## Mg₂RhAu (#123)
r2SCAN results
hyperbolic bandwidth: 0.00 eV
⟨ε_2^inter⟩ (800–2500 nm): 44

## Ca₃Ti₂O₇ (#60)
r2SCAN results
average electron effective mass: 1.10 m_0

## Sc₄Ru₂CuGa (#166)
r2SCAN results
CIELAB lightness L*: 73
a* (CIELAB colour): -5
CIELAB b*: 0.00
CIE 1976 a,b chroma: 5

## Ni₅AuZn₆ (#65)
r2SCAN results
remark: metallic, and in good metals electrons carry most of the heat
K/μ: 2.52
v_l: 5.00 km s⁻¹
sound velocity v_T (shear mode): 2.55 km s⁻¹
average sound velocity: 2.86 km s⁻¹
Debye temp.: 369 K
minimum lattice thermal conductivity κ_min: 1.1 W/m·K

## LaRhBi2 (C2/c)
r²SCAN+rVV10 results
⟨ε_2^inter⟩ (800–2500 nm): 29

## CmCl₅ (#2)
r²SCAN+rVV10 results
average electron effective mass: 6.30 m_0

## LaNiRhGa₂ (#129)
r2SCAN results
optical reflectivity R at 450 nm: 53 %
optical reflectivity R at 550 nm: 58 %
optical reflectivity R at 633 nm: 55 %
optical reflectivity R at 650 nm: 55 %

## CsCr2Cl6 (P-31m)
r²SCAN+U+rVV10 results
μ_Cr: 3.14 μB

## BaGe₃Se₄ (#6)
r²SCAN+rVV10 results
valence-band hole effective mass at an angle of 2° to the reciprocal axis a*: 0.97 m_0
effective hole mass parallel to b: 0.98 m_0
hole effective mass at 2° from the c axis: 1.5 m_0

## CrCo₂Rh₉ (#123)
r2SCAN results
V_zz at the Cr nucleus: -0.17 ×10²¹ V/m²
(V_xx − V_yy)/V_zz at the Cr site: 0.00
magnitude of C_Q(Cr): 0.624 MHz
highest NQR transition frequency for Cr: 0.312 MHz
V_zz at the Co nucleus: 3.57 ×10²¹ V/m²
(V_xx − V_yy)/V_zz at the Co site: 0.00

## RbBeF₃ (#19)
r2SCAN results
density ρ: 3.11 g/cc

## CsAmTe₄ (#125)
HSE06 results
calculated minimum direct band gap: 0.30 eV